GGA-PBEsol predicts that a 2D slab of AsSbSTe2 (in-plane strain εxx = εyy = +1.5%) (remark: doubtful) has an electron affinity of 5.06 eV. Experiment gives AlN (wurtzite, P63mc) an electron affinity of 1.9 eV (298 K). PBE+D3 predicts that the (10-10) layered hexagonal AlN surface (d_slab = 14.3 Å) has an electron affinity of 2.85 eV.